DFT results

RPBE//r²SCAN+rVV10 run on bare (10-10) face of GaN with +3.0% strain parallel to the surface, neutral O atom on N's site, slab model with a 1.40 nm² lateral cell (remark: r2SCAN+rVV10 missed its lab check; includes a rearrangement of the surface; may include the trapping of the dopant's carrier) finished: layer-6-to-layer-4 segregation energy, negative values favour segregation = 0.05 eV